Calculated properties

Task: estimate the rVV10 result for C2H4N2Te2 [P21/c] (remark: doubtful).
Answer: harmonic mean of the directional hole effective masses 0.937 m_e

Task: estimate the mBJ result for the strontium scandium tantalum oxide Sr2ScTaO6 [P4/mmm] (cell parameters taken from Ba2ScTaO6) (remark: doubtful).
Answer: harmonic mean of the directional hole effective masses 1.742 m_e

Task: estimate the rVV10 result for C2H6Zn [P2_1/c] (at p = 0.5 GPa) (remark: doubtful).
Answer: harmonic mean of the directional hole effective masses 1.879 m_e

Q: What does HSE06+D3 give for C3IN [P2_1/m] (at p = 3 GPa) (remark: doubtful)?
A: The harmonic mean of the directional hole effective masses is 2.661 m_e.